DFT results

With DFT-PBEsol, we obtain for SnGeHfZrO₆ in R3m a theoretical bandgap of 3.1 eV.